Simulation summary

hexagonal SnY2C(10-10) [P63/mmc], 9.3-Å-thick slab by HSE06 → calculated Eg 0.0 eV
tetragonal Al4Ga3ZnSr2 [P-4m2], neutral antisite gallium on the aluminum sublattice (Ga_{Al}) (site 1 of 3), 40-atom simulation cell, with respect to the elemental phases by BEEF-vdW (remark: doubtful: it includes the strain energy of another functional's geometry) → defect formation energy -0.1 eV
Li2RhGa [F-43m] by optB88-vdW (remark: doubtful) → n(193 nm) 1.267
A15 Cr3Si, indium dopant on a chromium site (In_{Cr}), substitution level 1/24 by LDA (remark: doubtful: it includes the strain energy of another functional's geometry) → energy of substitution 4.0 eV
Ti4N2AsSb [P-6m2], Ge substituting for As, 1 in 4 by r2SCAN → lattice parameter a 3.214 angstrom, unit cell dimension c 12.27 angstrom, average of the 6 shortest interatomic distances from the doping site 2.639 angstrom, volume change per atom 0.090 %
Cr [Pm-3n], Cu substituting for Cr (12-fold site), 1 in 32 by PET-OMat-S (machine-learned potential) → energy of substitution 0.9 eV
hexagonal Zr7Hf2(10-10) [P-62m], 14.9-Å-thick slab by r2SCAN → calculated Eg 0.0 eV
orthorhombic TaCr2MnO8(100) [Cmmm], 9.5-Å-thick slab by LDA (remark: not the ground state) → net magnetic moment μ 0.7 μ_B/atom
Zn2SiO4 [I-42d], Mo substituting for Si, 1 in 6 by r²SCAN+rVV10 → energy of substitution 5.1 eV
hexagonal Al9Mn3Si [P63/mmc], lead dopant on an aluminum site (Pb_{Al}) (13-fold site), substitution level 1/18 by PBEsol (remark: doubtful: the moment doesn't fit the electron count, so bands are partly filled on this k-mesh) → total magnetic moment per cell 6.115 Bohr magnetons, largest atomic spin magnetic moment 1.224 Bohr magnetons
NiCu5 [Amm2], (010) surface, 6.3 Å film by vdW-DF2 → average DOS within approximately ±0.2 eV of the Fermi level 0.433 states/eV per atom
SnSi4 [Cm], B substituting for Si (site 2 of 5), 1 in 24 by r2SCAN → lattice parameter a 6.842 angstrom, b 19.91 angstrom, unit cell dimension c 3.941 angstrom, average of the 4 shortest interatomic distances from the doping site 2.089 angstrom, volume change per atom -3.107 %